First-principles data

Crystal; Symmetry; Theory; Result
Rb2AgSbCl6; P21/c, No. 14; r²SCAN+rVV10; "Vzz at the Rb nucleus 1.62 ×10²¹ V/m²; Rb-site field-gradient asymmetry parameter 0.48; modulus of the rubidium nuclear quadrupole coupling e²Qq/h 5.22 MHz; maximum rubidium nuclear quadrupole resonance (NQR) frequency 2.71 MHz; Vzz at the Ag nucleus -0.62 ×10²¹ V/m²; Ag-site field-gradient asymmetry parameter 0.11"
Hf2TiNi3PdAs4; Pm, No. 6; r²SCAN; "Vzz at the Ti nucleus -1.70 ×10²¹ V/m²; Ti-site field-gradient asymmetry parameter 0.24; modulus of the titanium nuclear quadrupole coupling e²Qq/h 10.2 MHz; maximum titanium nuclear quadrupole resonance (NQR) frequency 2.17 MHz"
ordered Cs0.5K0.5MnBr3; C2/c, No. 15; r²SCAN+U+rVV10; "Vzz at the Cs nucleus 4.19 ×10²¹ V/m²; Cs-site field-gradient asymmetry parameter 0.08; modulus of the cesium nuclear quadrupole coupling e²Qq/h 0.347 MHz; maximum cesium nuclear quadrupole resonance (NQR) frequency 0.074 MHz; Vzz at the K nucleus -0.78 ×10²¹ V/m²; K-site field-gradient asymmetry parameter 0.49"
Nb3SeIBr3Cl3; P3m1, No. 156; r²SCAN+rVV10; "Vzz at the Nb nucleus -9.82 ×10²¹ V/m²; Nb-site field-gradient asymmetry parameter 0.08; modulus of the niobium nuclear quadrupole coupling e²Qq/h 76.0 MHz; maximum niobium nuclear quadrupole resonance (NQR) frequency 12.7 MHz; Vzz at the Se nucleus -2.46 ×10²¹ V/m²; Se-site field-gradient asymmetry parameter 0.00"
La2Rh3As; R-3m; r²SCAN; "Vzz at the As nucleus 4.88 ×10²¹ V/m²; As-site field-gradient asymmetry parameter 0.00; modulus of the arsenic nuclear quadrupole coupling e²Qq/h 36.7 MHz; maximum arsenic nuclear quadrupole resonance (NQR) frequency 18.3 MHz"
K2Ag2SnSe4; P2/c, No. 13; r²SCAN+rVV10; "Vzz at the Ag nucleus -7.22 ×10²¹ V/m²; Ag-site field-gradient asymmetry parameter 0.86; Vzz at the Sn nucleus -4.12 ×10²¹ V/m²; Sn-site field-gradient asymmetry parameter 0.39"
LaCuSbO; P4/nmm, No. 129; r²SCAN; "Vzz at the O nucleus 0.66 ×10²¹ V/m²; O-site field-gradient asymmetry parameter 0.00; modulus of the oxygen nuclear quadrupole coupling e²Qq/h 0.408 MHz; maximum oxygen nuclear quadrupole resonance (NQR) frequency 0.122 MHz"
SrYPd4In2; P-6m2, No. 187; r²SCAN; "Vzz at the In nucleus 18.5 ×10²¹ V/m²; In-site field-gradient asymmetry parameter 0.00; modulus of the indium nuclear quadrupole coupling e²Qq/h 345 MHz; maximum indium nuclear quadrupole resonance (NQR) frequency 57.5 MHz"
ordered Cd0.5Zn0.5NiF4; Cmmm, No. 65; r²SCAN+U; "Vzz at the Ni nucleus -2.21 ×10²¹ V/m²; Ni-site field-gradient asymmetry parameter 0.16; modulus of the nickel nuclear quadrupole coupling e²Qq/h 8.68 MHz; maximum nickel nuclear quadrupole resonance (NQR) frequency 4.36 MHz"
Sc5Co2In2Ga; P4/mbm, No. 127; r²SCAN; "Vzz at the Co nucleus 5.74 ×10²¹ V/m²; Co-site field-gradient asymmetry parameter 0.37; modulus of the cobalt nuclear quadrupole coupling e²Qq/h 58.3 MHz; maximum cobalt nuclear quadrupole resonance (NQR) frequency 12.3 MHz; Vzz at the In nucleus -6.10 ×10²¹ V/m²; In-site field-gradient asymmetry parameter 0.32"
Nb3AlB4; Pmmm, No. 47; r²SCAN; "Vzz at the Al nucleus -0.22 ×10²¹ V/m²; Al-site field-gradient asymmetry parameter 0.21; modulus of the aluminum nuclear quadrupole coupling e²Qq/h 0.778 MHz; maximum aluminum nuclear quadrupole resonance (NQR) frequency 0.231 MHz"
Sr2RhIrO6; C2/m; r²SCAN; "Vzz at the Sr nucleus 4.74 ×10²¹ V/m²; Sr-site field-gradient asymmetry parameter 0.53; modulus of the strontium nuclear quadrupole coupling e²Qq/h 34.9 MHz; maximum strontium nuclear quadrupole resonance (NQR) frequency 5.69 MHz; Vzz at the Rh nucleus -4.87 ×10²¹ V/m²; Rh-site field-gradient asymmetry parameter 0.31"